Calculated properties

[r2SCAN meta-GGA] In3Mg3Pd2Ru [P-62m]: field gradient Vzz (Mg) = 0.33 ×10²¹ V/m², field gradient's asymmetry (Mg) = 0.14, quadrupole coupling size (Mg) = 1.61 MHz, highest NQR line (Mg) = 0.481 MHz, field gradient Vzz (Ru) = 0.68 ×10²¹ V/m², field gradient's asymmetry (Ru) = 0.00
[HSE06 hybrid DFT] Ac2AgIrO8 [P-1]: sizes of the largest moments within atomic spheres (Ir) = 0.59 μB, sizes of the largest moments within atomic spheres (O) = 0.21 μB
[r2SCAN shifted to the HSE06 gap] LiS8Y5 [I-4]: onset of direct absorption at 1 per μm = 3.19 eV, computed onset above band gap = 0.27 eV, onset of direct absorption at 10 per μm = 3.68 eV, direct absorption at 589 nm = 0.00 per μm, efficiency of an ideal solar cell 0.5 μm thick by direct absorption = 3.4 %
[HSE06 hybrid DFT] Br5KMnZn [C2/c]: computed band gap = 4.3 eV
[r2SCAN meta-GGA] C4Ta2Ti3 [C2/m]: unscreened plasma energy of free electrons = 3.29 eV, least unscreened plasma energy over polarisations = 2.81 eV, lowest plasmon = 22.88 eV, sunlight absorbed by an opaque piece = 48 %, daylight through a 10 nm film = 22 %, width of hyperbolic range = 0.00 eV
[r2SCAN meta-GGA] CdGa4In5 [P4/mmm]: electrons per atom (filled shells, Ga 4s) = 1.4, band centre from the Fermi level (filled shells, Ga 4s) = -4.94 eV, electrons per atom (filled shells, Ga 4p) = 1.7, band centre from the Fermi level (filled shells, Ga 4p) = -3.80 eV
[r2SCAN meta-GGA] Rh5SbSc2 [Pbam]: interband ε2 (0.5 eV) = 66, interband ε2 (0.75 eV) = 37, interband ε2 (1 eV) = 29, interband ε2 (1.25 eV) = 19, interband ε2 (1.5 eV) = 26, interband ε2 (2 eV) = 29
[r2SCAN meta-GGA] FeRhTi4 [P4/mmm]: nearest neighbours (Ti–Fe) = 2.58 Å, nearest neighbours (Ti–Rh) = 2.66 Å